Calculated properties

BaCu(SeO3)2 (space group C2/c); DFT (r2SCAN); electric field gradient Vzz at Ba -5.35 ×10²¹ V/m²; ηQ(Ba) 0.64; modulus of the barium nuclear quadrupole coupling e²Qq/h 30.5 MHz; highest zero-field quadrupole resonance frequency of the Ba nuclei 16.3 MHz; electric field gradient Vzz at Cu -5.65 ×10²¹ V/m²; ηQ(Cu) 0.29
Hf2MoAl (space group P4/mmm); DFT (r2SCAN); electric field gradient Vzz at Hf 14.1 ×10²¹ V/m²; ηQ(Hf) 0.82; modulus of the hafnium nuclear quadrupole coupling e²Qq/h 1145 MHz; highest zero-field quadrupole resonance frequency of the Hf nuclei 228 MHz; electric field gradient Vzz at Mo -2.34 ×10²¹ V/m²; ηQ(Mo) 0.00